Simulation summary

With r²SCAN+rVV10, we obtain for Fr₂IF (space group P4/nmm) a hole mass (in the ab plane) of 3.8 m_e and a hole mass (along c) of 27 m_e.
Calculations on intermetallic LiCeNi₄ (space group F4̄3m) with r2SCAN yield an interband ε2 (0.5 eV) of 72, an interband ε2 (0.75 eV) of 60, an interband ε2 (1 eV) of 55, an interband ε2 (1.25 eV) of 35, an interband ε2 (1.5 eV) of 34 and an interband ε2 (2 eV) of 24.
With r2SCAN, we obtain for intermetallic PdCuAg₂ (space group F4̄3m) a mean Bader basin volume (Pd) of 17.0 Å³, a mean Bader basin volume (Cu) of 12.6 Å³ and a mean Bader basin volume (Ag) of 15.8 Å³.
Calculations on intermetallic BaAu₃Al₄ (space group P4/mmm) with r2SCAN yield a states at Fermi level with spin-orbit coupling of 0.38 per eV per atom.
With r2SCAN, we obtain for intermetallic La₄Pt₂Cu₅ (space group P2/m) an absorption of a small sphere in water (400 to 700 nm) of 19 μm²/μm³ and an absorption of a small sphere in water (700 to 1350 nm) of 6.2 μm²/μm³.
With r2SCAN, we obtain for Y₃Si₂O₈Cl (space group Pnma) an electrons per atom (filled shells, Y 4d) of 1.1, a band centre from the valence band top (filled shells, Y 4d) of -2.85 eV, an electrons per atom (filled shells, Si 3p) of 0.9, a band centre from the valence band top (filled shells, Si 3p) of -3.87 eV, an electrons per atom (filled shells, O 2p) of 5.0 and a band centre from the valence band top (filled shells, O 2p) of -2.29 eV.
With r2SCAN, we obtain for Li₂Ca₄Si₄O₁₃ (space group P1̄) an electron density of states mass of 0.51 m_e, an effective density of conduction states at 300 K of 9.1e+18 per cm³, a distance to the next conduction band of 1.12 eV, a hole mass of 41 m_e, a hole density of states mass of 18 m_e and an effective density of valence states at 300 K of 1.9e+21 per cm³.
Calculations on Ag₆MnCl₁₂ (silver manganese chloride) (space group R3̄) with r²SCAN+U+rVV10 yield a mean Bader basin volume (Ag) of 18.2 Å³, a mean Bader basin volume (Mn) of 10.0 Å³ and a mean Bader basin volume (Cl) of 25.9 Å³.
With r2SCAN, we obtain for Sr₂NbO₄ (strontium niobium oxide) (space group I4/mmm) an elastic constant (C11) of 283 GPa, an elastic constant (C12) of 59.0 GPa, an elastic constant (C13) of 88.8 GPa, an elastic constant (C33) of 233 GPa, an elastic constant (C44) of 60.0 GPa and an elastic constant (C66) of 47.7 GPa.
Calculations on Ca₂GaGe (calcium gallium germanide) (space group P2₁/m) with r2SCAN yield a field gradient Vzz (Ga) of 2.59 ×10²¹ V/m², a field gradient's asymmetry (Ga) of 0.43, a quadrupole coupling size (Ga) of 10.7 MHz, a highest NQR line (Ga) of 5.51 MHz, a field gradient Vzz (Ge) of 1.82 ×10²¹ V/m² and a field gradient's asymmetry (Ge) of 0.02.
With r²SCAN+U+rVV10, we obtain for Cu₃NiCl₈ (copper nickel chloride) (space group C2/m) a computed least direct gap of 1.17 eV.
With r2SCAN, we obtain for K₄W₂O₆S₂·3H₂O (space group C2/c) a hole mass (along a) of 13 m_e and a hole mass (along b) of 16 m_e.
Calculations on SrPd4Si2 (space group P42/mnm) with r2SCAN yield a plasma frequency of 4.28 eV, a rms Fermi velocity of 4.70 ×10⁵ m/s, a resistivity times mean free path of 14.0 ×10⁻¹⁶ Ω m², a lowest plasma frequency of 3.77 eV, a highest plasma frequency of 5.16 eV and a resistivity times mean free path along best axis of 11.9 ×10⁻¹⁶ Ω m².
With r²SCAN+rVV10, we obtain for SrSn2I6 (space group C2/m) a bulk over shear modulus of 2.13, a longitudinal sound speed of 2.19 km/s, a transverse sound speed of 1.18 km/s, a mean sound speed of 1.31 km/s, a Debye temperature of 112 K and a minimum lattice thermal conductivity of 0.21 W/(m K).
Calculations on La2Ir9B6 (space group P6/mmm) with r2SCAN yield an interband ε2 (3 eV) of 13 and an interband ε2 (5 eV) of 12.
With r2SCAN, we obtain for β-yttrium borohydride a gap slope with pressure of 8.0 meV/GPa, a computed gap slope with log volume of -0.25 eV, a computed least direct gap slope with log volume of -0.25 eV and a hydrostatic bulk modulus of 31.7 GPa.
With HSE06, we obtain for C₁₁H₁₂N₄O (space group C2/c) a computed least direct gap of 4.08 eV and a computed band gap with spin-orbit coupling of 4.07 eV.
Calculations on Sr₁₆V₁₂O₃₉ (strontium vanadium oxide) (space group P1) with r²SCAN+U yield an elastic constant (C44) of 81.7 GPa, an elastic constant (C55) of 82.1 GPa, an elastic constant (C66) of 97.4 GPa, an elastic constant (C14) of -0.1 GPa, an elastic constant (C15) of 0.0 GPa and an elastic constant (C16) of 0.0 GPa.
Calculations on BaHo₂CoO₅ (barium holmium cobalt oxide) (space group Pnma) with r²SCAN+U yield a Neel temperature without 4f moments of 4.6 K, a mean field temperature without 4f moments of 6.9 K, a Curie Weiss temperature without 4f moments of -5.0 K, a magnon bandwidth of 1.5 meV, a fastest magnon speed of 0.89 km/s and a slowest magnon speed of 0.21 km/s.
With HSE06, we obtain for NaLi₂Fe(CO₃)(PO₄) (space group P2₁) a computed band gap of 4.2 eV.
Calculations on CsK₂CeBr₆ (cesium potassium cerium bromide) (space group P2₁/c) with r²SCAN+U yield a net magnetic moment of 0.1 μB per atom.
Calculations on La₂Co₂Rh₃B₄ (lanthanum cobalt rhodium boride) (space group Fmmm) with r2SCAN yield an electrons per atom (filled shells, La 5d) of 2.1, a band centre from the Fermi level (filled shells, La 5d) of -3.31 eV, an electrons per atom (filled shells, La 4f) of 0.2, a band centre from the Fermi level (filled shells, La 4f) of -2.28 eV, an electrons per atom (filled shells, Co 3d) of 7.8 and a band centre from the Fermi level (filled shells, Co 3d) of -2.45 eV.
Calculations on Ba8Fe8O21 (space group P1) with r²SCAN+U yield an electrons per atom (filled shells, Ba 5p) of 5.9, a band centre from the valence band top (filled shells, Ba 5p) of -10.96 eV, an electrons per atom (filled shells, Fe 3d) of 5.7, a band centre from the valence band top (filled shells, Fe 3d) of -5.45 eV, an electrons per atom (filled shells, O 2p) of 5.2 and a band centre from the valence band top (filled shells, O 2p) of -2.38 eV.
Calculations on BaIn3Sn (space group Cmcm) with r2SCAN yield a formation energy of -0.5 eV per atom.